Calculated properties

At the rVV10 level, Pt2 Se8 V1 Zr1 [P2/m, No. 10] shows a V/N of 23.0 Å³/atom.